Computed values

| Crystal | System | Method | Remark | in-plane σ_bulk parallel to the 5.21 Å cell edge at the same strain (σ > 0 in tension) [GPa] | yy component of the bulk stress tensor at equal strain (x along the 5.21 Å cell vector, z along the film normal, positive for tension) [GPa] | Magnitude of the in-plane shear stress along the 5.21 Å cell edge in the bulk crystal at the same strain [GPa] | Surface stress along the 5.21 Å cell edge (tensile positive) [N/m] | in-plane surface stress normal to the 5.21 Å lattice vector (positive = tensile) [N/m] | Shear surface stress abs(f_12) (axis 1 along the 5.21 Å lattice vector) [N/m] |
|---|---|---|---|---|---|---|---|---|---|
| a free-standing (110) film of 8 cation layers cut from monoclinic (P21/c) ZrO2 | at -1.5% biaxial strain, bare | r²SCAN+rVV10 | not checked against measurements | -3.37 | -6.42 | 0.30 | -3.77 | 1.35 | 0.44 |